When La<sub>2</sub>GaFeO<sub>6</sub> [R-3, no. 148] is calculated with HSE06 hybrid DFT (remark: not the ground state), the formation energy is -2.8 eV per atom.
When Co<sub>2</sub>Al<sub>2</sub>Ge [P-3m1, no. 164] is calculated with DFT (PBEsol), the formation energy is -0.5 eV per atom.
When Na3AgAu2C6 [C2/m] is calculated with DFT (PBEsol), the formation energy is 0.4 eV per atom.
We ran HSE06 hybrid DFT on La3As2Sb [P-3m1] and found that its formation energy is -1.7 eV per atom.
When Zr<sub>2</sub>ZnSi [P4/mmm, no. 123] is calculated with optPBE-vdW, the formation energy is -0.4 eV per atom.
We ran HSE06 hybrid DFT on Ta<sub>2</sub>CrCo [Fm-3m, no. 225] and found that its formation energy is 0.0 eV per atom.
When LaFe<sub>2</sub>Ga<sub>2</sub> [I4/mmm, no. 139] is calculated with DFT-LDA (remark: doubtful: it includes the strain energy of another functional's geometry), the formation energy is -0.2 eV per atom.
When CaIn<sub>4</sub>BiSb [Cm, no. 8] is calculated with r2SCAN meta-GGA (remark: doubtful: it relaxed to a cell whose proportions differ from the given one's by over 8%), the formation energy is -0.2 eV per atom.
When PdAu<sub>3</sub>N [Pm-3m, no. 221] is calculated with SevenNet-l3i5 (machine-learned potential), the formation energy is 0.6 eV per atom.
We ran r2SCAN+D3(BJ) on AgInSiSe<sub>4</sub> [I-4, no. 82] and found that its formation energy is -0.5 eV per atom.
We ran r2SCAN meta-GGA on Au2Ga2SSe3 [C2] and found that its formation energy is -0.4 eV per atom.
We ran MS-PBEl on AlZr<sub>3</sub> [P-6m2, no. 187] and found that its formation energy is -0.1 eV per atom.
We ran r2SCAN+SOC on Tl<sub>2</sub>CdGeS<sub>4</sub> [I-42m, no. 121] and found that its formation energy is -0.5 eV per atom.
When Pt2CuGa [I4/mmm] is calculated with r2SCAN+SOC, the formation energy is -0.5 eV per atom.
When Pd<sub>2</sub>CuAgSn<sub>8</sub> [I4/mmm, no. 139] is calculated with rev-vdW-DF2, the formation energy is -0.1 eV per atom.
When HfZrVN<sub>3</sub> [P6<sub>3</sub>mc, no. 186] is calculated with r2SCAN meta-GGA, the formation energy is -1.5 eV per atom.
When MgCdZn<sub>3</sub>Se<sub>5</sub> [Imm2, no. 44] is calculated with DFT (PBEsol), the formation energy is -0.7 eV per atom.
When IrCuAl2 [Cmme] is calculated with HSE06 hybrid DFT (remark: doubtful: it includes the strain energy of another functional's geometry), the formation energy is -0.8 eV per atom.
When PdPt<sub>3</sub>Ge<sub>4</sub> [Pm, no. 6] is calculated with r2SCAN meta-GGA, the formation energy is -0.5 eV per atom.
We ran r2SCAN meta-GGA on La<sub>4</sub>AlPt<sub>3</sub>Ge<sub>4</sub> [C2, no. 5] and found that its formation energy is -1.1 eV per atom.
When SnB<sub>2</sub>O<sub>3</sub>H<sub>2</sub> [P31m, no. 157] is calculated with r2SCAN+rVV10, the formation energy is -1.5 eV per atom.
When Rb<sub>4</sub>SiCN<sub>4</sub> [C2/m, no. 12] is calculated with r2SCAN meta-GGA, the formation energy is -0.4 eV per atom.
When Hf<sub>2</sub>RhNi [P4/mmm, no. 123] is calculated with RPA@r2SCAN (remark: doubtful: it includes the strain energy of another functional's geometry), the formation energy is -0.6 eV per atom.
When Na<sub>3</sub>AlAs<sub>2</sub> [Ibam, no. 72] is calculated with PET-OMAD-S+D3(BJ) (machine-learned potential) (remark: doubtful: it relaxed to a cell whose proportions differ from the given one's by over 8%), the formation energy is -0.5 eV per atom.
When TaHfW<sub>3</sub> [I4mm, no. 107] is calculated with DFT-LDA, the formation energy is 0.0 eV per atom.
We ran SOGGA on In3AlP3As [R3m] and found that its formation energy is -0.2 eV per atom.
When Sr<sub>2</sub>Pd<sub>2</sub>Mn<sub>2</sub>SiGe<sub>3</sub> [C2, no. 5] is calculated with optB86b-vdW (remark: doubtful: it includes the strain energy of another functional's geometry), the formation energy is -0.5 eV per atom.
When MoCu<sub>4</sub>Al<sub>3</sub> [P4/mmm, no. 123] is calculated with HSE06 hybrid DFT, the formation energy is -0.1 eV per atom.
When Ni2Si3 [P63/mmc] is calculated with OFR2, the formation energy is -0.4 eV per atom.
When Hf2N2Se [P63/mmc] is calculated with r2SCAN meta-GGA, the formation energy is -2.0 eV per atom.
We ran TM on ScRhAu<sub>4</sub> [C2/m, no. 12] and found that its formation energy is -0.4 eV per atom.
When CaMg<sub>2</sub>Sb<sub>2</sub>O<sub>8</sub> [P-3, no. 147] is calculated with r2SCAN+rVV10, the formation energy is -2.2 eV per atom.